Calculated properties

| compound | case | method | normal kinetic energy of the H atom at 2.26 fs [eV] | normal kinetic energy of the H atom at 5.26 fs [eV] | normal kinetic energy of the H atom at 9.74 fs [eV] | normal kinetic energy of the H atom at 16.1 fs [eV] |
|---|---|---|---|---|---|---|
| Si0.5Ge0.5(100)-(2×1), with one H on each dimer atom, then modified (added HCl: 0.8 per nm²) | recoil ejection of H from the surface, kick along the outward normal to the H atom, which has 1 H-Ge bond to the surface and lies 0.41 Å below the highest atom, 1.22 nm² cell at 0 K, one trajectory after a recoil of 3.327 eV | r2SCAN molecular dynamics | 2.31 | 1.01 | 0.46 | 0.23 |